Simulation summary

When a Ga atom (neighbours O at 1.83, 1.86 and 1.86 Å; nearest metal Zn at 2.88 Å; 1.87 Å from the defect) with the most spin in its sphere at an O vacancy (charge +1; the missing O was bonded to 1 In, 1 Ga and 2 Zn; nearest metals Ga at 1.9 Å, Zn at 2.0 Å, Zn at 2.3 Å, In at 2.5 Å and Zn at 3.0 Å) in amorphous InGaZnO$_{4}$ generated with a cooling rate of 3 K/ps is calculated with r²SCAN (remark: a learned potential made the glass; this form is never the stable one in HSE06), the net s spin on the atom (in its PAW sphere) is 0.070 electrons, the net p spin on the atom (in its PAW sphere) is 0.083 electrons and the net d spin on the atom (in its PAW sphere) is 0.013 electrons.